First-principles data

crystal  space group  system  theory  work function [eV]
ordered Ta₀.₅Nb₀.₅W  No. 123  (110) surface, 9.1 Å film  HSE06  4.86
InAuZr  No. 186  (11-20) surface, 9.1 Å film  r²SCAN  4.41
InTa₄Se₄S₄  No. 216  (001) surface, 5.2 Å film  HSE06  4.50
Y₅LaSb₆  No. 12  (010) surface, 19.6 Å film  HSE06  4.08